Calculated properties

According to r2SCAN+U+rVV10, Br₂Cl₅Cu₂K₃ (I4/mmm) has a states at the Fermi level of 0.17 per eV per atom.
According to r²SCAN, CGaHfNb (P3̄m1) has a states at the Fermi level of 0.28 per eV per atom.
According to r²SCAN, Al₅Pt₃Y₂ (Cmc2₁) has a states at the Fermi level of 0.42 per eV per atom.
According to r²SCAN, NdGeSi (Imma) has a states at the Fermi level of 0.35 per eV per atom.
According to r²SCAN, La₅NS₄ (R3̄m) has a states at the Fermi level of 0.45 per eV per atom.
According to r²SCAN, Ag₇Sn₂Zn₂ (Cm) has a states at the Fermi level of 0.23 per eV per atom.
At the r²SCAN level, Cu₆Pt₅ (P1) shows a states at the Fermi level of 0.58 per eV per atom.
According to r²SCAN, Co₂La₃Zn₄ (C2/m) has a states at the Fermi level of 0.56 per eV per atom.
According to r²SCAN, NbNiCuZn (F-43m) has a states at the Fermi level of 0.35 per eV per atom.
At the r²SCAN level, Rh₅Ti₄Zn (P4/mmm) shows a states at the Fermi level of 0.83 per eV per atom.
At the r²SCAN level, AuPt₄Se₈ (F4̄3m) shows a states at the Fermi level of 0.41 per eV per atom.
According to r²SCAN, Ag₁₂Ba₂In₇ (P6̄) has a states at the Fermi level of 0.29 per eV per atom.
At the r²SCAN level, Ca₄Cu₃Rh (Pmm2) shows a states at the Fermi level of 0.52 per eV per atom.
According to r²SCAN, Ti2MnFe (P4/mmm) has a states at the Fermi level of 0.61 per eV per atom.
According to r²SCAN, Cr₂Ir₅V (Immm) has a states at the Fermi level of 0.69 per eV per atom.
At the r²SCAN level, Au₄Mg (Imma) shows a states at the Fermi level of 0.28 per eV per atom.
According to r²SCAN, V2CSb (R-3m) has a states at the Fermi level of 0.37 per eV per atom.
According to r²SCAN, B₁₀CoTh₂ (Pbam) has a states at the Fermi level of 0.18 per eV per atom.
At the r²SCAN level, BiPd₁₄Pt (Amm2) shows a states at the Fermi level of 1.34 per eV per atom.
According to r²SCAN, CuIrTiZn (I4̄m2) has a states at the Fermi level of 0.43 per eV per atom.
At the r²SCAN level, C₃Hf₄Sn (P6₃/mmc) shows a states at the Fermi level of 0.27 per eV per atom.
According to r²SCAN, MoTi₃Zn₂ (Cmmm) has a states at the Fermi level of 0.96 per eV per atom.
At the r²SCAN level, Ca3YNi8 (R3m) shows a states at the Fermi level of 0.94 per eV per atom.
At the r2SCAN+rVV10 level, Pd₃PtSe₈ (R3̄m) shows a states at the Fermi level of 0.17 per eV per atom.
According to r²SCAN, N₂PZr₄ (Cmcm) has a states at the Fermi level of 0.41 per eV per atom.
At the r2SCAN+U level, A-site-ordered perovskite Cu₃O₁₂PrRu₄ shows a states at the Fermi level of 0.28 per eV per atom.
At the r²SCAN level, LaY5Cu4 (P4/mmm) shows a states at the Fermi level of 0.74 per eV per atom.
At the r²SCAN level, CaRu₂Zn₃ (P6/mmm) shows a states at the Fermi level of 0.35 per eV per atom.
At the r²SCAN level, NiOs₃Sc₂ (R3̄m) shows a states at the Fermi level of 0.49 per eV per atom.
At the r²SCAN level, CGaHf₂ (R3m) shows a states at the Fermi level of 0.22 per eV per atom.
According to r²SCAN, FeNi14Sb (P4/mmm) has a states at the Fermi level of 1.21 per eV per atom.
At the r2SCAN+rVV10 level, CrNbSe₄ (P2/m) shows a states at the Fermi level of 0.14 per eV per atom.